Task: estimate the rev-vdW-DF2 result for the (1 1 0) facet of TaWCr2 (Fm-3m, cubic) (4.3 Å thick film) (remark: doubtful: it includes the strain energy of another functional's geometry).
Answer: E_surf 3.22 J/m^2

Task: estimate the r2SCAN meta-GGA result for Ru-site Fe in LaRuSbO6 (P312, trigonal) (1/6 substitution).
Answer: substitution energy E_sub -1.58 eV

Task: estimate the r2SCAN meta-GGA result for Ni5Pt3Sn8 (C2/m, monoclinic).
Answer: ρ 10.35 g/cm^3, mean NN distance 2.596 Å, cell length a 13.95 Å, unit cell dimension b 8.079 Å, unit-cell edge length c 5.207 Å and cell angle beta (conventional cell) 90.18 degrees

Q: What does DFT-LDA give for a neutral O interstitial in In2AsSb (Pmc21, orthorhombic) (vs. pure elements, 32 atoms/cell) (remark: doubtful: it includes the strain energy of another functional's geometry)?
A: The formation energy E_f is -1.27 eV.

Task: estimate the DFT (PBEsol) result for Pb-site Sc in Pb3Ga3Ge2SbO14 (P321, trigonal) (1/6 substitution).
Answer: substitution energy E_sub -3.20 eV

Task: estimate the PBEsol+DMFT result for a neutral Sr vacancy defect (site 1 of 3) in Sr3CaFe4O12 (Amm2, orthorhombic) (40-atom simulation cell).
Answer: largest lasting magnetic moment of any d shell in the paramagnetic regime 3.513 μ_B and instantaneous d-shell moment (maximum over sites) 3.707 μ_B

Task: estimate the r2SCAN+SOC result for the (1 0 0) facet of SrAg2SbAs (P4/nmm, tetragonal) (6.9 Å thick film) (remark: doubtful).
Answer: DOS within ~0.2 eV of E_F 0.481 states/eV per atom

Task: estimate the TASK result for the (1 1 1) facet of Mg2RuH6 (Fm-3m, cubic) (11.4 Å thick film).
Answer: computed lowest direct band-gap energy E_dir 3.950 eV

Q: What does r2SCAN meta-GGA give for the (0 0 1) facet of K2TlVSe4 (I-42m, tetragonal) (15.3 Å thick film)?
A: The VBM depth below vacuum is 5.60 eV.

Q: What does vdW-DF3-opt1 give for Hf4Mn2Ir4NiPtAl4 (I-42m)?
A: The mean atomic volume is 14.9 Å³ per atom.

Q: What does DFT (PBEsol) give for Sc2InAlN4 (Cmmm, orthorhombic)?
A: The computed maximum gap around the Fermi energy is 0.853 eV and the computed HOMO-LUMO gap is 0.853 eV.

Task: estimate the DFT (PBEsol) result for a neutral Se vacancy defect (site 2 of 6) in MgCd2Zn3Se6 (P3m1, trigonal) (vs. pure elements, 36 atoms/cell).
Answer: formation energy E_f 2.25 eV

Task: estimate the r2SCAN meta-GGA result for Ta4Co7IrAl4 (Immm, orthorhombic) (two solute atoms near each other).
Answer: shortest Ir–Ir distance 2.963 Å

Q: What does DFT (PBEsol) give for a neutral Ga-on-As antisite (site 4 of 4) in In3Ga2PAs4 (Cm) (30-atom cell, from the pure elements) (remark: doubtful)?
A: The formation energy E_f is 1.75 eV.

Task: estimate the DFT (PBEsol) result for LaHS2 (P21/m, monoclinic).
Answer: formation energy -1.46 eV/atom

Task: estimate the DFT-LDA result for Zn-site Bi (site 3 of 7) in MgZn7S7Te (P1, triclinic) (1/14 substitution) (remark: doubtful: it includes the strain energy of another functional's geometry).
Answer: substitution energy E_sub 2.64 eV

Q: What does HSE06 hybrid DFT give for the (0 1 0) facet of Ti2V2C3 (C2/m, monoclinic) (4.5 Å thick film)?
A: The DOS within ~0.2 eV of E_F is 0.415 states/eV per atom.

Task: estimate the N12 result for Rb2NiF4 (I4/mmm).
Answer: highest spin magnetic moment among all atomic sites 1.533 μ_B

Task: estimate the r2SCAN meta-GGA result for a neutral Ba vacancy defect in BaCaLa2Rh (P4/mmm, tetragonal) (30-atom simulation cell).
Answer: average nearest-neighbor outward relaxation at the defect site -0.105 Å and maximum change in position of a host atom 0.300 Å

Task: estimate the r2SCAN meta-GGA result for the (0 1 0) facet of Hf5TaC6 (C2/m, monoclinic) (9.7 Å thick film).
Answer: mean NN distance 2.178 Å, geometric slab thickness excluding atomic radii 7.902 Å and shortest interatomic distance 2.106 Å

Q: What does HSE12 give for CaHgO2 (R-3m)?
A: The computed lowest direct band-gap energy E_dir is 4.705 eV.

Task: estimate the PET-OMat-S+D3(BJ) (machine-learned potential) result for neutral antisite Au on the Na sublattice in NaAu3ZrTe4 (P-43m, cubic) (vs. pure elements, 36 atoms/cell).
Answer: formation energy E_f 1.77 eV

Q: What does rVV10 give for VPtSSe3 (Cm, monoclinic)?
A: The formation energy is -0.50 eV/atom.

Task: estimate the r2SCAN+SOC result for the (1 0 0) facet of V8Ir (I4/mmm, tetragonal) (4.4 Å thick film).
Answer: computed E_gap 0.00 eV

Q: What does SCAN0 give for LiCu3ZrSe4 (P-43m, cubic)?
A: The computed E_gap is 3.62 eV.

Q: What does DFT (PBEsol) give for a neutral Cu-on-Fe antisite in Fe2Ni9Cu (P4/mmm) (48-atom cell)?
A: The DOS within ~0.4 eV of E_F is 0.990 states/eV per atom, the spin polarization near the Fermi level is -51.23 %, the total magnetic moment per cell is 39.99 μ_B and the highest spin magnetic moment among all atomic sites is 2.792 μ_B.

Q: What does HSE12s give for HfZrTi2N4 (P4/mmm, tetragonal)?
A: The DOS within ~0.4 eV of E_F is 0.347 states/eV per atom.

Task: estimate the DFT (PBEsol) result for Sr2IrPt (R3m, rhombohedral).
Answer: mean atomic volume 32.8 Å³ per atom

Q: What does r2SCAN meta-GGA give for a neutral Co-on-Al antisite (11-fold site) in TiCoAl5 (P4/mmm) (28-atom cell)?
A: The DOS within ~0.4 eV of E_F is 0.441 states/eV per atom.

Q: What does PET-OMat-S+D3(BJ) (machine-learned potential) give for In2Ga2AlSb5 (I-4m2, tetragonal)?
A: The polycrystalline shear modulus in the Voigt-Reuss-Hill approximation is 22.36 GPa, the polycrystalline Young's modulus (Hill) is 57.70 GPa, the elastic modulus C11 is 80.12 GPa, the elastic modulus C12 is 21.34 GPa, the elastic modulus C13 is 36.68 GPa and the elastic modulus C33 is 63.42 GPa.

Task: estimate the HSE06 hybrid DFT result for a neutral Fe vacancy defect (8-fold site) in Ti3Fe4Ga (P4/mmm, tetragonal) (vs. pure elements, 32 atoms/cell) (remark: doubtful: it includes the strain energy of another functional's geometry).
Answer: formation energy E_f 0.16 eV

Q: What does r2SCAN meta-GGA give for Sb-site Sn in Sc2AsSb (P63/mmc, hexagonal) (1/8 substitution)?
A: The DOS within ~0.4 eV of E_F is 0.255 states/eV per atom.